{"compound": "Sc4S3N", "space_group": "Pm-3m", "method": "DFT (LDA)", "electronic density of states near the Fermi level (within about 0.4 eV) [states/eV per atom]": 0.369, "highest zone-center phonon frequency of the computed cell [cm^-1]": 415.4}